First-principles data

1. Y2FeAuC (space group P4/mmm), 197Au Mössbauer spectrum: r²SCAN quadrupole splitting (Au) 0.22 mm/s, field gradient Vzz (Au) 2.11 ×10²¹ V/m², field gradient's asymmetry (Au) 0.00
2. Ag2AuSnSe4 (space group I-42m, No. 121), Au-197 Moessbauer spectrometry: r2SCAN+rVV10 quadrupole splitting (Au) 0.66 mm/s, field gradient Vzz (Au) 6.21 ×10²¹ V/m², field gradient's asymmetry (Au) 0.00
3. YIrP (space group P63/mmc, No. 194), Ir-193 Moessbauer spectrometry: r²SCAN quadrupole splitting (Ir) 2.73 mm/s, field gradient Vzz (Ir) 17.7 ×10²¹ V/m², field gradient's asymmetry (Ir) 0.00
4. IrPt2Cu (space group R-3m, No. 166), Ir-193 Moessbauer spectrometry: r²SCAN quadrupole splitting (Ir) 0.77 mm/s, field gradient Vzz (Ir) 4.99 ×10²¹ V/m², field gradient's asymmetry (Ir) 0.00